According to r²SCAN, orthorhombic V₃Mn₂Al₃ [No. 71] has a C_abs/V of a small sphere in water (400–700 nm) of 12 μm²/μm³ and a C_abs/V of a small sphere in water (700–1350 nm) of 5.4 μm²/μm³.

According to r²SCAN, tetragonal Pt₅ZnAs [No. 123] has a C_abs/V of a small sphere in water (400–700 nm) of 11 μm²/μm³ and a C_abs/V of a small sphere in water (700–1350 nm) of 2.6 μm²/μm³.

According to r²SCAN, orthorhombic Ca₃Ag₁₁ [No. 71] has a C_abs/V of a small sphere in water (400–700 nm) of 39 μm²/μm³ and a C_abs/V of a small sphere in water (700–1350 nm) of 2.7 μm²/μm³.

According to r²SCAN, orthorhombic CaIrO₃ [No. 63] has a C_abs/V of a small sphere in water (400–700 nm) of 3.1 μm²/μm³ and a C_abs/V of a small sphere in water (700–1350 nm) of 7.9 μm²/μm³.

At the r²SCAN level, Y3PtGe3 [C2/m] shows a C_abs/V of a small sphere in water (400–700 nm) of 13 μm²/μm³ and a C_abs/V of a small sphere in water (700–1350 nm) of 7.3 μm²/μm³.

At the r²SCAN+rVV10 level, La4SiAs2 [I-42d] shows a C_abs/V of a small sphere in water (400–700 nm) of 14 μm²/μm³ and a C_abs/V of a small sphere in water (700–1350 nm) of 6.8 μm²/μm³.

At the r²SCAN level, Ba2Pd4InGe [P-3m1] shows a C_abs/V of a small sphere in water (400–700 nm) of 30 μm²/μm³ and a C_abs/V of a small sphere in water (700–1350 nm) of 6.0 μm²/μm³.

According to r²SCAN, tetragonal MgPd₁₂Ag₃ [No. 123] has a C_abs/V of a small sphere in water (400–700 nm) of 19 μm²/μm³ and a C_abs/V of a small sphere in water (700–1350 nm) of 4.2 μm²/μm³.

According to r²SCAN, tetragonal YNiAs₂ [No. 129] has a C_abs/V of a small sphere in water (400–700 nm) of 19 μm²/μm³ and a C_abs/V of a small sphere in water (700–1350 nm) of 5.8 μm²/μm³.

At the r²SCAN level, orthorhombic La₃Au₄Ga₄ [No. 71] shows a C_abs/V of a small sphere in water (400–700 nm) of 23 μm²/μm³ and a C_abs/V of a small sphere in water (700–1350 nm) of 6.3 μm²/μm³.

At the r²SCAN level, cubic Hf₆Ni₇Ga₁₆ [No. 225] shows a C_abs/V of a small sphere in water (400–700 nm) of 13 μm²/μm³ and a C_abs/V of a small sphere in water (700–1350 nm) of 3.9 μm²/μm³.

At the r²SCAN level, tetragonal CrZnAl₂ [No. 123] shows a C_abs/V of a small sphere in water (400–700 nm) of 15 μm²/μm³ and a C_abs/V of a small sphere in water (700–1350 nm) of 6.0 μm²/μm³.

At the r²SCAN level, rhombohedral LaRh₂Sn [No. 166] shows a C_abs/V of a small sphere in water (400–700 nm) of 16 μm²/μm³ and a C_abs/V of a small sphere in water (700–1350 nm) of 6.3 μm²/μm³.

According to r²SCAN, monoclinic Ba₅Si₄ [No. 12] has a C_abs/V of a small sphere in water (400–700 nm) of 15 μm²/μm³ and a C_abs/V of a small sphere in water (700–1350 nm) of 5.2 μm²/μm³.

At the r²SCAN level, A15 V₃Pd shows a C_abs/V of a small sphere in water (400–700 nm) of 11 μm²/μm³ and a C_abs/V of a small sphere in water (700–1350 nm) of 2.7 μm²/μm³.

At the r²SCAN level, tetragonal Sr₂Pd₃PtIn₄ [No. 115] shows a C_abs/V of a small sphere in water (400–700 nm) of 35 μm²/μm³ and a C_abs/V of a small sphere in water (700–1350 nm) of 4.2 μm²/μm³.

According to r²SCAN, orthorhombic V₅WMo₆ [No. 71] has a C_abs/V of a small sphere in water (400–700 nm) of 10 μm²/μm³ and a C_abs/V of a small sphere in water (700–1350 nm) of 4.0 μm²/μm³.

According to r²SCAN, hexagonal Zr₄AuC₂As [No. 187] has a C_abs/V of a small sphere in water (400–700 nm) of 14 μm²/μm³ and a C_abs/V of a small sphere in water (700–1350 nm) of 7.4 μm²/μm³.

At the r²SCAN level, orthorhombic YAuIn₂ [No. 63] shows a C_abs/V of a small sphere in water (400–700 nm) of 13 μm²/μm³ and a C_abs/V of a small sphere in water (700–1350 nm) of 3.9 μm²/μm³.

According to r²SCAN, tetragonal Mg₃CuAu₄ [No. 123] has a C_abs/V of a small sphere in water (400–700 nm) of 14 μm²/μm³ and a C_abs/V of a small sphere in water (700–1350 nm) of 2.0 μm²/μm³.

At the r²SCAN level, Hf3Zr3PtBi2 [P-62m] shows a C_abs/V of a small sphere in water (400–700 nm) of 15 μm²/μm³ and a C_abs/V of a small sphere in water (700–1350 nm) of 4.2 μm²/μm³.

At the r²SCAN level, ScRh3B4 [P63/m] shows a C_abs/V of a small sphere in water (400–700 nm) of 9.2 μm²/μm³ and a C_abs/V of a small sphere in water (700–1350 nm) of 2.0 μm²/μm³.

According to r²SCAN, YMg2Pd5 [I4/mmm] has a C_abs/V of a small sphere in water (400–700 nm) of 16 μm²/μm³ and a C_abs/V of a small sphere in water (700–1350 nm) of 7.2 μm²/μm³.

According to r²SCAN, LaNiPdGa [P-6m2] has a C_abs/V of a small sphere in water (400–700 nm) of 21 μm²/μm³ and a C_abs/V of a small sphere in water (700–1350 nm) of 7.2 μm²/μm³.

According to r²SCAN, CaAuInAl [C2/m] has a C_abs/V of a small sphere in water (400–700 nm) of 13 μm²/μm³ and a C_abs/V of a small sphere in water (700–1350 nm) of 5.8 μm²/μm³.

At the r²SCAN+rVV10 level, La5NSe4 [I4/mmm] shows a C_abs/V of a small sphere in water (400–700 nm) of 18 μm²/μm³ and a C_abs/V of a small sphere in water (700–1350 nm) of 24 μm²/μm³.

According to r²SCAN, monoclinic La₂RuAgGa [No. 11] has a C_abs/V of a small sphere in water (400–700 nm) of 16 μm²/μm³ and a C_abs/V of a small sphere in water (700–1350 nm) of 5.2 μm²/μm³.

According to r²SCAN, orthorhombic Yb₂PtGe₆ [No. 38] has a C_abs/V of a small sphere in water (400–700 nm) of 17 μm²/μm³ and a C_abs/V of a small sphere in water (700–1350 nm) of 4.4 μm²/μm³.

According to r²SCAN, cubic PuNi₄Cd [No. 216] has a C_abs/V of a small sphere in water (400–700 nm) of 17 μm²/μm³ and a C_abs/V of a small sphere in water (700–1350 nm) of 4.4 μm²/μm³.

According to r²SCAN, tetragonal Ta₂RuSi₂ [No. 127] has a C_abs/V of a small sphere in water (400–700 nm) of 7.6 μm²/μm³ and a C_abs/V of a small sphere in water (700–1350 nm) of 3.3 μm²/μm³.

At the r²SCAN level, orthorhombic EuZrSe₃ [No. 62] shows a C_abs/V of a small sphere in water (400–700 nm) of 7.0 μm²/μm³ and a C_abs/V of a small sphere in water (700–1350 nm) of 2.3 μm²/μm³.

At the r²SCAN level, tetragonal Sr₂Pd₄InGe₃ [No. 115] shows a C_abs/V of a small sphere in water (400–700 nm) of 37 μm²/μm³ and a C_abs/V of a small sphere in water (700–1350 nm) of 5.0 μm²/μm³.